DFT results

Within non-SCC DFTB (tight binding), 6H-silicon carbide (space group P6$_{3}$mc, #186) (initial structure: P63mc) is found to have a ΔE relative to R3m of -1.79 meV/atom.